Task: estimate the HSE06 result for Ca4CdS5 (calcium cadmium sulfide) (R3m).
Answer: calculated band gap 3.04 eV

Q: What does HSE06+D3 give for Al2SnTe (I-42d)?
A: The calculated least direct gap is 1.67 eV, the calculated band gap with spin-orbit coupling is 1.41 eV, the density is 4.30 g/cm³ and the energy above competing phases is 109 meV/atom.

Task: estimate the r2SCAN result for Pb2ZrTiO6 (lead zirconium titanium oxide) (R3).
Answer: calculated band gap 2.99 eV

Task: estimate the HSE06 result for Zn3O(SO4)2 (P21/m).
Answer: calculated band gap 5.62 eV

Q: What does r2SCAN give for Rb2AlH2F3 (Cmmm)?
A: The shear modulus is 16 GPa and the Young's modulus is 39 GPa.

Task: estimate the BSE on r2SCAN result for Zr3GeO8 (I-42m).
Answer: linear dichroism of the O K edge 0.52 Mb and depth of the O K edge's first peak under the conduction band by the Bethe-Salpeter equation 0.9 eV

Q: What does r2SCAN+rVV10 give for the (201) surface of Al2SnCl8 (C2/c)?
A: The surface energy is 0.10 J/m².

Task: estimate the HSE06 result for Ba2BiInSe5 (barium bismuth indium selenide) (Cmc21).
Answer: complexity factor of the electrons in HSE06 1.8, electron mass in HSE06, in the lightest direction 0.27 mₑ, electron mass in HSE06, in the heaviest direction 3.55 mₑ, least vertical distance from the electrons' band to the next, near its edge, in HSE06 0.02 eV, assured complexity factor of the electrons in HSE06 1.1 and assured density-of-states mass of the electrons in HSE06 0.51 mₑ

Q: What does r2SCANh give for Be2Sn2As3P (C2)?
A: The calculated least direct gap is 1.66 eV, the calculated band gap with spin-orbit coupling is 1.37 eV, the density is 4.94 g/cm³ and the energy above competing phases is 4 meV/atom.

Task: estimate the r2SCAN result for Zn2NCl (Pna21).
Answer: energy of formation -0.65 eV per atom

Q: What does perturbation theory (r2SCAN) give for Sn7SiO16 (Immm)?
A: The electronic permittivity, as AMSET was given it is 4.0.

Q: What does r2SCAN give for the (211) surface of V6CoNi (Pm-3) (no spin)?
A: The work function is 4.15 eV.

Q: What does G0W0 from r2SCAN, with spin-orbit coupling where it matters, at 300 K give for Cd4ZnS5 (cadmium zinc sulfide) (R3m)?
A: The density-of-states mass of the holes by G0W0 is 1.23 mₑ.

Q: What does r2SCAN give for the (30-32) facet of intermetallic HfIrSn (P-62m)?
A: The surface energy is 1.48 J/m².

Task: estimate the r2SCAN result for Sr2RuNbO6 (strontium ruthenium niobium oxide) (P21/c) (wavelength: 633, thickness: 10).
Answer: least plasma energy over polarisations 2.07 eV, ratio of the second-greatest to the greatest of the three principal plasma energies 0.96, width of the clear window above the lowest plasmon 0.98 eV, reflectance at 633 nm 32 %, plasmonic quality −ε1/ε2 at 633 nm 0.00 and lightness L* 58

Task: estimate the HSE06 result for Lu4Al2O9 (P21/c).
Answer: calculated least direct gap 5.79 eV